Calculated properties

crystal  space group  case  theory  remark  surface energy σ [J m⁻²]
Li2MgMn3O8  P4332  (100) surface  DFT-r2SCAN  -  1.34
(011̄4) trigonal HfPtS₄ surface  P3̄m1  -  r²SCAN+rVV10  -  0.76
Ag3AsSe4  Pmn21  (120) surface  r²SCAN+rVV10  perhaps lowered by a distortion  0.33
(102̄) monoclinic titanium tritelluride surface  P2₁/m  -  r²SCAN+D4  -  0.21
(021) monoclinic CoCuIn₂Sn₄ surface  C2/m  nonmagnetic calculation  DFT-r2SCAN  perhaps lowered by a distortion  0.57
(101̄1) hexagonal MoN₂Ta surface  P6₃/mmc  -  DFT-r2SCAN  -  2.48
(112̄0) hexagonal Cu₃O₁₉Pa₇ surface  P6₃/m  -  DFT-r2SCAN  -  0.95
(001) orthorhombic copper metasilicate surface  Pmma  -  r²SCAN+U+rVV10  -  0.33
(112) orthorhombic BaCaH₄ surface  Pnma  -  DFT-r2SCAN  -  0.33
alpha-WB  I41/amd  (105) surface  DFT-r2SCAN  -  2.89
(001) triclinic As₁₀H₈La₁₂N₄ surface  P1  -  r²SCAN+D4  -  0.20
BaCa(O2)2  P21/c  (100) surface  DFT-r2SCAN  -  0.47
(011) triclinic Be₉O₃₇Se₉ surface  P1  -  DFT-r2SCAN  -  0.47
(010) monoclinic MoO₆W surface  P2₁  -  DFT-r2SCAN  -  0.97
HfZrO4  P21  (102) surface  DFT-r2SCAN  -  1.50
(210) B2 HfRu surface  Pm3̄m  -  DFT-r2SCAN  -  2.77
(010) orthorhombic Cd₄Se₃Te surface  Pmm2  -  r²SCAN+rVV10  -  0.43
(110) orthorhombic Hg₂₉Li₄Mn₂Se₃₂ surface  Cmm2  -  r²SCAN+rVV10  -  0.29
(0001) trigonal Bi₄Se₅Te surface  P3̄m1  -  r²SCAN+rVV10  -  0.14
(102) kesterite copper zinc silicon sulfide surface  -  -  DFT-r2SCAN  may be polar  0.67
(101) monoclinic Ba₇Nb₂O₁₂ surface  P2/c  -  DFT-r2SCAN  -  0.75
(110) cubic Co₁₅Fe₈Ti₈ surface  F4̄3m  -  DFT-r2SCAN  -  2.41
(001) monoclinic Ba₂BrP₇ surface  P2₁/m  -  DFT-r2SCAN  -  0.26
(011̄1) trigonal Ba₆O₂₅Sr₄V₆ surface  P3  -  DFT-r2SCAN  -  0.62